r²SCAN run on diffusion of the Rh vacancy along the Σ3 (112)[1-10] symmetric tilt grain boundary in CsCl-type RhAl (remark: not checked against measurements) finished: activation energy for migration along [1-10] = 2.97 eV, activation energy for migration along [11-1] = 3.64 eV, lowest-direction migration energy relative to bulk = -0.66 eV, migration barrier in the easiest direction minus the bulk's, plus the segregation energy = -0.84 eV
optB86b-vdW on r2SCAN geometries run on nickel monosilicide (Pnma, No. 62), In diffusing interstitially, b is the shortest and c the longest lattice vector (remark: not checked against measurements) finished: E_m along [010] = 1.74 eV, migration barrier in all three dimensions = 2.26 eV, highest saddle-point energy along the In diffusion path relative to bulk In = 5.52 eV
r²SCAN run on cubic diamond (carbon), Ge diffusing interstitially, path: the lowest for long-range travel, charge 0 (remark: a change of spin could lower the barrier) finished: E_mig = 7.86 eV
RPBE run on diffusion of the interstitial O along the Σ5 (310)[001] symmetric tilt grain boundary in CsCl-type NiAl (remark: not checked against measurements) finished: activation energy for migration along [001] = 0.96 eV, activation energy for migration along [1-30] = 1.69 eV, lowest-direction migration energy relative to bulk = 0.87 eV, migration barrier in the easiest direction minus the bulk's, plus the segregation energy = -1.04 eV